SiH3(NMe2), 120 °C; PBE-D3; reaction energy on oxide: -0.52 eV; log10 of the selectivity for oxide: 6.78; log10 of the slower surface's coated share: -6.29
beta-boron oxide; DFT-r2SCAN; formation energy: -2.52 eV per atom; vs expt.: B2O3 (hexagonal, P3121): formation enthalpy = -1273.5 kJ/mol (298 K)
ZrTa4B10 (space group P-6m2); DFT-r2SCAN; theoretical band gap: 0.00 eV
LaIrGe (112) (space group I41md); r2SCAN+rVV10; surface energy: 1.31 J/m²
LuInO3 (space group R-3); DFT-r2SCAN; volume: 13.3 Å³ per atom
InAlSiSe4 (space group I222); DFT-HSE06; magnetic moment: 0.00 μB per atom
K2ZnGeS4 (space group I-4); r2SCAN+rVV10; density: 2.92 g/cm³; energy above competing phases: 23 meV/atom; cohesive energy: 3.54 eV/atom
GeO2 with 45% SnO2, doped with 10^15.6 cm⁻³ Al, grown at 700 °C with anion share 1 and 10^0 bar of hydrogen, annealed at 700 °C; HSE with 33% exact exchange (remark: hydrogen from H2 or its compound with the anion, whichever gives it the lower chemical potential); acceptor level: 0.915 eV